First-principles data

With r2SCAN, we obtain for BaPt₂As₂ in I4/mmm a volume per atom of 21 Å³ per atom.
Calculations on Co₂I₃Cl in C2 with HSE06 yield a volume per atom of 39 Å³ per atom.
With r2SCAN, we obtain for Fe₇As in I4/mmm a net magnetic moment μ of 2.4 Bohr magnetons per atom.
Calculations on Fe₃AlO₆ in R3̄ with r2SCAN yield a calculated E_gap of 1.5 eV.
Calculations on CrVAs2O6 in P-31c (transition: Néel) with r²SCAN+rVV10 fit to orders, mean field yield a T_N^MF (total-energy mapping) of 625 K.
Calculations on Na₂Ba(O₂)₂ in I4̄2d with r2SCAN yield an enthalpy of formation of -1.5 eV/atom.
Calculations on RbCu₂FeS₃ in Pmm2 with r²SCAN+rVV10 yield a maximum local magnetic moment of 3.28 μ_B, a J_s of 0.00 T, an abs(P(E_F)) of 0.0 % and a lowest energy among non-FM spin configurations, referenced to FM of -372 meV per magnetic atom.
Calculations on NbPdP8 in C2 with r2SCAN yield a net magnetic moment μ of 0.0 Bohr magnetons per atom.